DFT results

LDA predicts that SiHBr3 [P63] has a softest optical mode frequency at q = 0 (negative if unstable) of 34.18 1/cm.
SevenNet-0 (machine-learned potential) predicts that In5P2BiSb2 [R3m] has a softest optical mode frequency at q = 0 (negative if unstable) of 21.39 1/cm.
PBEsol gives Pt3Cu3Al2 [Pmmm] a softest optical mode frequency at q = 0 (negative if unstable) of 75.35 1/cm.
r2SCAN gives Cs2UO2Cl4 [C2/m] (under biaxial strain of +1.5% in the (010) plane) a softest optical mode frequency at q = 0 (negative if unstable) of 33.00 1/cm, an average ε∞ of 2.729 and an isotropically averaged refractive index n(λ → ∞) of 1.652. In experiments on unstrained Cs2UO2Cl4 (C2/m), the refractive index is 1.695 (at 589 nm, greatest principal value).